DFT results

formula  case  functional  remark  result
reaction CuO(hfac)* → Cu(hfac)* + O* on Cu(111)  hfac: hexafluoroacetylacetonate  optB88-vdW//rev-vdW-DF2  this method puts whole depositions too far uphill  reaction energy (each species adsorbed separately) 0.21 eV
SiBr(CH3)3(ads) → Si(CH3)3(ads) + Br(ads) on the Mo(110) surface  -  r2SCAN+rVV10//rev-vdW-DF2  not checked against measurements  reaction energy (each species adsorbed separately) -1.93 eV
amorphous SiO2 with 4.1 OH per nm²  reaction [CH3O3S]* + Ru(tmm)(CO)3 → [CH3O3S]Ru(tmm)(CO)2* + CO (Ru(tmm)(CO)3 = tricarbonyl(trimethylenemethane)ruthenium) at a full inhibitor layer of methanesulfonic acid (bound by MeSO3H + OH* → CH3SO3* + H2O; 3.4 per nm²), 1.45 nm² cell  r2SCAN+rVV10  not checked against measurements; one patch of a glass that a learned potential made; the slab has a lower form  reaction energy (from the separated reactants to the adsorbed products) 1.34 eV; reaction energy (from the separated reactants to the separated products) 1.49 eV
porous organosilicate glass (SiCOH) with two methyl groups to three Si (modelled as Si27C18O45H54)  reaction Si-CH3 + NH3 → Si-NH2 + CH4 of one molecule with one Si-CH3 bond, at one 1.84 Å bond picked as typical, with the attacked Si bonded to 3 O and 1 C, and the leaving C to 3 H and 1 Si at angles of 111°, 111° and 112° to the bond  PBE0-D3(BJ) on r2SCAN+rVV10 geometries  the same calculation in r2SCAN+rVV10 missed its lab check on reaction energies; the glass is a bond-switching model  reaction energy (from the free gas and the empty glass, with the by-product removed to the gas, negative if favourable) -0.61 eV
CHNH2* → NH2* + CH* on Pt(111)  -  r2SCAN+rVV10//rev-vdW-DF2  not checked against measurements  reaction energy (each species adsorbed separately) -0.18 eV
the reaction SiH3I* → SiH3* + I* on Si-terminated Mo3Si(110)  -  r2SCAN+rVV10//rev-vdW-DF2  not checked against measurements  reaction energy (each species adsorbed separately) -0.24 eV
acetylacetonate release RuO(acac)* → RuO* + acac* on ruthenium (10-15)  acac: acetylacetonate  rev-vdW-DF2  this method puts whole depositions too far uphill  reaction energy (each species adsorbed separately) -0.41 eV
WOCl4* + Al* → WOCl3* + AlCl* on W(110)  -  rev-vdW-DF2  this method puts whole depositions too far uphill  reaction energy (each species adsorbed separately) -1.06 eV
the reaction TiI4* → TiI3* + I* on Si-terminated C54-TiSi2(111)  -  optB88-vdW//rev-vdW-DF2  this method puts whole depositions too far uphill  reaction energy (each species adsorbed separately) -0.58 eV
NBN(ads) → BN(ads) + N(ads) on the Ir(111) surface  -  rev-vdW-DF2  not checked against measurements  reaction energy (each species adsorbed separately) -0.50 eV
β-Si3N4(0001) with surface group densities of 6.0 nm⁻² (OH) and 6.0 nm⁻² (NH)  reaction OH* + Hacac → acac* + H2O (Hacac = acetylacetone (enol)), 1.50 nm² periodic slab model  r2SCAN+rVV10  not checked against measurements; the slab has a lower form  reaction energy (from the separated reactants to the adsorbed products) -0.32 eV; reaction energy (from the separated reactants to the separated products) 0.16 eV; desorption energy of the gaseous product 0.48 eV
decomposition of chemisorbed or physisorbed CHNH to surface-bound HCN and H on Si/Ti-terminated Ti5Si3(0001)  -  r2SCAN+rVV10//rev-vdW-DF2  not checked against measurements; run without spin, with rev-vdW-DF2's change with spin added; the program warned about an electronic state  reaction energy (each species adsorbed separately) -1.82 eV
dissociation of adsorbed AlBrI2 into AlBrI* and I* on Al-terminated Al3Ti(110)  -  rev-vdW-DF2  this method puts whole depositions too far uphill  reaction energy (each species adsorbed separately) -0.01 eV
formation of TaF4* and an adsorbed nitrogen atom from TaNF4* on nitrogen-terminated ε-TaN(10-11)  -  rev-vdW-DF2  this method puts whole depositions too far uphill  reaction energy (each species adsorbed separately) 0.46 eV
CH2CHCH2(ads) → CH2CHCH(ads) + H(ads) on Si-terminated RhSi(011) (MnP type, axes b < a < c)  -  optB88-vdW//rev-vdW-DF2  not checked against measurements  reaction energy (each species adsorbed separately) 0.11 eV
AlH2F(ads) → AlHF(ads) + H(ads) on Al-terminated γ-TiAl(110)  -  rev-vdW-DF2  this method puts whole depositions too far uphill; a bond is so stretched that an adsorbate may be little more than its pieces  reaction energy (each species adsorbed separately) -0.36 eV